{"formula": "Ca2Ta2O7 (calcium pyrotantalate)", "sg": "Fd-3m, cubic", "xc": "r2SCAN meta-GGA", "ρ [g/cm^3]": 6.48, "energy relative to competing phases [meV/atom]": 15, "cohesion energy [eV per atom]": 6.95}